Simulation summary

formula; space group; theory; remark; result; measured
trippkeite (copper(II) metaarsenite); -; r2SCAN+U; with HSE06's ε∞; highest phonon at Γ with LO-TO splitting 798 cm⁻¹; -
cobalt titanium trioxide; R-3; optB86b-vdW; the same as without the splitting, since it is a metal in optB86b-vdW; highest phonon at Γ with LO-TO splitting 646 cm⁻¹; -
1T-titanium(IV) selenide; P-3m1; optB88-vdW; the same as without the splitting, since it is a metal in optB88-vdW; highest phonon at Γ with LO-TO splitting 286 cm⁻¹; -
wakefieldite (yttrium vanadate); -; PBE0; -; highest phonon at Γ with LO-TO splitting 993 cm⁻¹; -
alpha-potassium acid fluoride; -; r2SCAN, harmonic; -; highest phonon at Γ with LO-TO splitting 1698 cm⁻¹; -
oldhamite (calcium monosulfide); -; r2SCAN0; -; "highest phonon at Γ with LO-TO splitting 358 cm⁻¹; LO phonon at Γ 358 cm⁻¹"; zone-centre LO phonon 342 cm⁻¹
Sc3CrO6; R-3; PBEsol, harmonic, on the crystal relaxed again in that; -; highest phonon at Γ with LO-TO splitting 710 cm⁻¹; -
strontium iron arsenide; I4/mmm; LDA; the same as without the splitting, since it is a metal in LDA; highest phonon at Γ with LO-TO splitting 338 cm⁻¹; -